bare TiN(100) versus amorphous SiO2 with 4.1 OH per nm², initial uptake of ZrCl4 with no inhibitor, precursor at 10 Pa | transition-state theory on r²SCAN+rVV10 (no better than guessing on published processes) (remark: this method missed its lab check on sticking probabilities; first steps on ideal surfaces, not a film's selectivity; one patch of a glass that a learned potential made; the slab has a lower form; this approach missed its lab check on selectivity; uptake on TiN(100) may be too high) | log10 of the uptake rate ratio, TiN(100) versus SiO2, 150 °C 0.0 | log10 of the uptake rate ratio, TiN(100) versus SiO2, 250 °C 0.0 | log10 of the uptake rate ratio, TiN(100) versus SiO2, 350 °C 0.1